Crystal	Space group	Case	Functional	Remark	Result
(101) face of alpha-cristobalite SiO2 carrying 4.9 hydroxyls per square nanometre as single silanols	-	surface O atom (bonded to Si, and to Hf of the adsorbate; 0.3 Å below the adsorbate-free surface's top heavy atom) beside the adsorbed product of the step O-Hf(OEt)3* → O-HfH(OEt)2* + MeCH=O (earlier: Hf(OEt)4 monomer binds at O-H and loses OEt as EtOH), areal coverage of 0.61 per square nanometer	r2SCAN ΔSCF on r2SCAN+rVV10 geometries	its lab check passed, but had no case like this; the product may have lower forms	O 1s binding energy (referenced to the vacuum level of the adsorbate-free surface, calibrated to one measured line) 536.74 eV; O 1s binding energy shift relative to the substrate peak -1.23 eV; O 1s CLS in the initial-state approximation, relative to the substrate peak -0.69 eV; relaxation contribution to the O 1s chemical shift with respect to the substrate peak -0.54 eV
otherwise clean InP(111)A with the 2×2 reconstruction	-	reaction C2H5* → H* + C2H4(g) (β-hydride elimination; the group's β H atom goes to a surface P atom that is bonded to its site) at two bonded surface atoms (In-C2H5 and bare P), 1.80 nm² surface cell	HSE06-D3(BJ)//r2SCAN+rVV10	not checked against measurements	reaction energy with products at infinite separation 0.87 eV; reaction energy ΔE before by-product desorption, products adsorbed 0.60 eV; E_des of the gaseous product 0.27 eV
isolated slab with 6 metal-atom layers built from bulk P42/nmc ZrO2 in the (101) orientation	-	hkl in the 3.6 × 3.6 × 5.2 Å setting, 1×2 supercell, unpassivated, 2 Al-substituted Zr sites and 1 O vacancy per 91 Å² cell, dopants in the first cation layer from the surface	r2SCAN+rVV10	not checked against measurements; the k-mesh can miss a band edge	vacuum level on the side nearer the dopants minus the valence band edge energy 7.27 eV; ionization energy I of the face farther from the dopants 7.20 eV; EA (surface nearest the dopants) 2.92 eV; surface electron affinity on the side of the slab furthest from the dopant atoms 2.84 eV; computed electronic band gap (counting any surface states) 4.35 eV
β-ZrF4 (-111) surface	-	top Zr atom (originally bonded to 6 F) carrying 4 NMe2 (the surface has 4 F fewer), 1.80 nm² surface cell	r2SCAN+rVV10	a state may be metastable	Zr Bader charge 2.47 e; total Bader charge of the ligands -2.00 e; distance the Zr atom is displaced outwards 1.32 Å; shortest bond distance from the Zr atom to the surface 2.31 Å; number of surface bonds retained by the Zr atom 2
Ga-Zn-O in the amorphous phase (Ga:Zn at. ratio 5:1)	-	Ga atom (bonded to 4 O; 2.39 Å from the defect) at an O vacancy holding two H (charge +2; as one H on metal and a hydroxyl; the missing O was bonded to 2 Ga and 1 Zn; nearest metals Ga at 1.8 Å, Ga at 2.1 Å, Zn at 2.5 Å, Ga at 2.9 Å and Ga at 3.1 Å)	r2SCAN meta-GGA	not checked against measurements; a learned potential made the glass; without the cell's charged background, about 0.2 eV higher per unit of positive charge; with the core hole its sign may differ	initial-state contribution to the Ga 1s binding energy shift from the average over Ga atoms in the defect-free film 0.73 eV; initial-state Ga 1s core-level binding energy shift relative to the same atom in the defect-free structure 0.48 eV
iridium interstitial in amorphous AlN	-	Fermi level in the centre of the gap	r2SCAN meta-GGA	not checked against measurements; a learned potential made the glass	ground-state charge state 0.00 e
ruthenium	P63/mmc	Ni_Ru-O_i pair, supercell: 96 sites, separation: 1.75 Å, shared host neighbors: none, Ru neighbors of O: 3	r2SCAN meta-GGA	-	nearest O–Ru separation 1.92 Å
In-Ga-Zn oxide (amorphous, 2:1:2 metal atomic ratio)	-	O atom (bonded to 1 In, 1 Ga and 1 Zn; to 2 In, 1 Ga and 1 Zn without the defect; 2.38 Å from the defect) at an O vacancy holding one H (charge +1; as H on metal; the missing O was bonded to 2 In and 1 Zn; nearest metals In at 2.1 Å, Zn at 2.5 Å, Zn at 2.6 Å, In at 2.7 Å and Zn at 3.2 Å)	LAK on r2SCAN geometries	such values missed their lab check; a learned potential made the glass	¹⁷O quadrupole coupling C_Q (eQV_zz/h) 3.99 MHz
In-Zn-O in the amorphous phase (In:Zn at. ratio 1:2)	-	O atom (bonded to 1 In and 2 Zn at 1.90 to 2.07 Å), pristine structure from quench run 6	r2SCAN meta-GGA	such values missed their lab check; a learned potential made the glass	¹⁷O quadrupole coupling C_Q (eQV_zz/h) 5.34 MHz; quadrupole asymmetry parameter η 0.33
adsorbed SiIN(C(CH3)(NCH3))(CH3) on Ni/Si-terminated (010) NiSi (b < a < c)	-	-	r2SCAN+rVV10//rev-vdW-DF2	the same calculation in rev-vdW-DF2 missed its lab check	formation energy, gas references CH4, NH3, SiH4, HI and H2 1.08 eV
TaSi2	P6222	O trapped at a vacancy of Ta, O next to 3 Si, including the vacancy's formation, O taken from O2 gas, removed Ta referred to the pure element	r2SCAN meta-GGA	not checked against measurements	E_sol (no ZPE) 1.51 eV; solution energy E_sol including zero-point energy 1.54 eV
gaseous BCl2(iPr-amd)⁻	-	doublet, anion of: dichloro(N,N'-diisopropylacetamidinato)borane	ωB97X-D3(BJ)	-	Hirshfeld charge of the boron atom 0.12 e; Hirshfeld q_min(Cl) -0.25 e; maximum Hirshfeld partial charge among the Cl atoms -0.23 e; Hirshfeld q of the N,N'-iPr2-acetamidinate ligand -0.64 e; unpaired spin population on boron from Hirshfeld analysis 0.03; minimum stockholder (Hirshfeld) spin population at an individual Cl atom 0.01
gas-phase dissociation NbF4(OtBu) → NbF4 + OtBu	-	-	B2GP-PLYP-D3(BJ)//ωB97X-D3(BJ)	not checked against measurements	BDE(0 K) 4.30 eV
MgO	Fm-3m	Sc on Mg's site next to Sc on Mg's site, charge +1, spin 1/2, about D2h symmetry, nucleus: O with 5 Mg at 2.09 to 2.13 Å and 1 Sc at 2.17 Å, 2.17 Å from the atom with the most spin, mean of 4 alike	HSE06 hybrid DFT	-	principal component of A(¹⁷O) with the smallest absolute value 2.31 MHz; principal component of A(¹⁷O) with the second-largest magnitude 2.47 MHz; principal component of A(¹⁷O) with the largest absolute value -3.25 MHz; core correction A_1c to the ¹⁷O Fermi-contact hyperfine coupling 0.95 MHz
amorphous HfO2 with 6.7 OH per nm²	-	band of the bend of OH bonded to two Hf (mixed with the antisymmetric Hf-O stretch of O bonded to two Hf; the 2nd highest in wavenumber of 4 such; 2 modes per cell) at the reacting site after the step O-H* + HfCl4 → O-HfCl3* + HCl, 1.2 nm² cell	r2SCAN+rVV10	one small patch, and a learned potential made the glass; the product may have lower forms	contribution of the assigned motion to the band 73 %
titanium diboride	P6/mmm	F bound to the B vacancy	r2SCAN meta-GGA	not checked against measurements	log10 of the vacancy concentration per host atom required to trap 50% of the F at 100 °C -47.9; log10 of the vacancy concentration per host atom required to trap 50% of the F at 400 °C -26.7; log10 of the vacancy concentration per host atom required to trap 50% of the F at 800 °C -16.9
Al(CH3CH(CH2)CH3)(Me-amd) adsorbed on Al/Cu-terminated η2-CuAl(001) (axes b < c < a)	-	Me-amd: N,N'-dimethylacetamidinate	rev-vdW-DF2	this method missed its lab check	formation energy referenced to solid Al and gas-phase CH4, NH3 and H2 3.74 eV
tetragonal germanium dioxide	-	Ge-site vanadium, ground-state configuration in each charge state	HSE06 hybrid DFT	the supercell may bias an open shell's anisotropy; not checked against measurements	defect level E(+1/0) − E_v, hydrostatic strain with ΔV/V₀ = -1.5% 0.738 eV; defect level E(+1/0) − E_v, hydrostatic strain with ΔV/V₀ = +1.5% 0.751 eV; ε(+1/0) − E_VBM at -2% biaxial (001) strain 0.679 eV; ε(+1/0) − E_VBM at +2% biaxial (001) strain 0.885 eV; (+1/0) charge transition level above the VBM at -1% strain under uniaxial stress along [100] 0.734 eV; (+1/0) charge transition level above the VBM at +1% strain under uniaxial stress along [100] 0.760 eV
amorphous In-Ga-Zn oxide (In:Ga:Zn = 2:2:1)	-	O atom (neighbours Ga at 1.87 Å (which has 4 O), Zn at 2.03 Å (4 O), In at 2.26 Å (6 O), In at 2.61 Å (6 O)), defect-free, quenched sample 8, 1 eV broadening, energy scale calibrated to ZnO's measured peak	r2SCAN with half a core hole	such values missed their lab check; a learned potential made the glass	O K-edge onset energy (σ = 0.25 Mb) 531.86 eV; spectral centroid E_c of the oxygen K-edge absorption in the range 528 to 548 eV 538.30 eV; O K-edge NEXAFS peak position (1st of 2) 534.0 eV; photon energy of O K-edge absorption peak 2 of 2 537.7 eV
niobium trialuminide	I4/mmm	vacancy-assisted Bi migration, substitutional on the Al site, paired with V_Al	PBEsol on r2SCAN geometries	not checked against measurements; activation energies built on it missed their lab check	activation energy for migration within the (001) plane 1.04 eV; upper bound on the 3D migration barrier 1.98 eV; maximum saddle-point energy of the dopant-moving jumps, with the lowest dopant–vacancy pair as zero 0.67 eV
In-Ga-Zn oxide (amorphous, 3:2:1 metal atomic ratio)	-	In atom (neighbours O at 2.05, 2.11, 2.13, 2.13 and 2.64 Å; nearest metal In at 3.21 Å; 2.4 Å from the defect) at an O vacancy (charge +2; the missing O was bonded to 2 In, 1 Ga and 1 Zn; nearest metals In at 2.4 Å, In at 2.5 Å, Ga at 2.6 Å, Zn at 2.9 Å and Zn at 3.0 Å)	r2SCAN meta-GGA	not checked against measurements; a learned potential made the glass; without the cell's charged background, about 0.2 eV higher per unit of positive charge; with the core hole its sign may differ	initial-state contribution to the In 1s binding energy shift from the average over In atoms in the defect-free film 0.49 eV; initial-state In 1s core-level binding energy shift relative to the same atom in the defect-free structure 0.33 eV
dicobalt hexacarbonyl tert-butylacetylene adsorbed on fluorinated bixbyite Y2O3(111), with 3.1 bridging F per nm²	-	coverage 0.52 per nm², intact	HSE06-D3//r2SCAN+rVV10	not checked against measurements; a bond of the surface opens	binding energy to the surface (negative if bound) -1.77 eV
hexagonal La2O3	P-3m1	N on O's site, net spin 1 μB at charge 0 and 0 μB at charge -1	DD-r2SCAN	the host also self-traps holes; such values missed their lab check	photon energy of vertical emission on hole capture at charge -1, if radiative 2.01 eV; vertical valence-band-to-defect transition energy, initial charge 0 3.80 eV
SiHCl3* scission to SiHCl2* + Cl* on Si-terminated NiSi2 (111) precovered by 8.7 Cl nm⁻²	-	surface cell area 1.15 nm²	harmonic transition-state theory on RPBE//rev-vdW-DF2	the surface itself rearranges; the barrier may be too high, as the path starts above the reactants' lowest state; the layer rearranges into a higher form than its reference, and a lower one may exist; the reactant is unbound in this method, so this means little	log10(k_f/s⁻¹) at 200 °C -34.6; log10(k_f/s⁻¹) at 300 °C -26.6; log10(k_f/s⁻¹) at 400 °C -20.9